| crystal | symmetry | case | method | remark | result |
|---|---|---|---|---|---|
| HfZrNbS$_{6}$ | - | nanosheet | HSE | - | mean density of states in a window of roughly ±0.4 eV centred on E$_{F}$ 0.375 states/eV per atom |
| ordered Sn$_{0.5}$Ge$_{0.5}$S$_{0.25}$Te$_{0.75}$ | No. 8 | - | GGA-PBEsol | - | photon energy at which the absorption coefficient reaches 10 μm⁻¹ 0.760 eV; R at 589 nm 73.61 %; optical constant n at 589 nm 3.824; extinction coefficient k at 589 nm 5.889; optical constant n at 193 nm 1.044; extinction coefficient k at 193 nm 1.952 |
| FeNi$_{2}$ (110) surface | No. 139 | slab thickness = 3.5 Å | WC | doubtful: it includes the strain energy of another functional's geometry | surface energy per unit area 2.88 J/m2 |
| SrAlSiH | P3m1 | (11-20) surface, 16.8 Å film | HLE17 | - | calculated smallest valence-to-conduction band gap at the same k-point 1.343 eV |
| Au$_{3}$In$_{4}$Bi$_{3}$ | No. 156 | - | PET-MAD-S 1.6 (machine-learned potential) | - | G$_{VRH}$ 5.50 GPa; aggregate Young's modulus Y (VRH) 15.95 GPa; c$_{11}$ 59.24 GPa; c$_{12}$ 52.61 GPa; c$_{13}$ 47.51 GPa; c$_{33}$ 71.95 GPa |
| PdPt3S8 | C2/m | - | r²SCAN | - | E$_{f}$ -0.18 eV per atom |
| TiAl$_{2}$ | No. 141 | - | GGA-PBEsol | - | mean density of states in a window of roughly ±0.4 eV centred on E$_{F}$ 0.456 states/eV per atom |
| PtPdNi$_{3}$ | No. 12 | neutral palladium-on-nickel antisite (Pd$_{\mathrm{Ni}}$) (next to 10 Ni and 2 Pt), 30-atom host supercell, chemical potentials taken from the elemental phases | r²SCAN | - | defect formation enthalpy ΔH$_{f}$ 0.15 eV |
| YRhSb | No. 216 | lanthanum atom occupying an yttrium lattice site (La$_{\mathrm{Y}}$), substitution level 1/8 | GGA-PBEsol | - | ΔE$_{sub}$ 0.30 eV |
| Ti$_{3}$Zn$_{3}$N | No. 227 | cadmium atom occupying a zinc lattice site (Cd$_{\mathrm{Zn}}$) (12-fold site), substitution level 1/12 | GGA-PBEsol | - | length of lattice vector a 11.39 angstrom; average nearest-neighbor distance at the 12-coordinate dopant site 2.762 angstrom; relative change in volume per atom 1.793 % |
| Ru$_{2}$CoNi$_{2}$Al$_{5}$ | No. 123 | - | r²SCAN | - | magnetization M 0.05 Bohr magnetons per atom |
| ordered Ta$_{0.5}$Nb$_{0.5}$WSe$_{4}$ | No. 156 | neutral selenium vacancy (V$_{\mathrm{Se}}$) (site 1 of 8), 36-atom host supercell, chemical potentials taken from the elemental phases | r2SCAN+rVV10 | - | defect formation enthalpy ΔH$_{f}$ 2.66 eV |
| V7Ir | I4/mmm | Mo substituting for V (site 2 of 3), 1 in 28 | MACE-MPA-0 (machine-learned potential) | - | ΔE$_{sub}$ -0.13 eV |
| LaPt4Zn6 | P-6m2 | - | r2SCAN+SOC | - | mean density of states in a window of roughly ±0.4 eV centred on E$_{F}$ 0.344 states/eV per atom |
| MgScRhPt | No. 216 | - | r²SCAN | doubtful | mean density of states in a window of roughly ±0.4 eV centred on E$_{F}$ 0.374 states/eV per atom |
| L12 MnPd$_{3}$ (111) surface | No. 221 | slab thickness = 8.9 Å | GGA-PBEsol | - | calculated energy gap 0.00 eV |